r2SCAN run on CuAuTe2Se2 in P2/c finished: real part of the dielectric function at 633 nm = 3.6, imaginary relative permittivity (2nk) at 633 nm = 18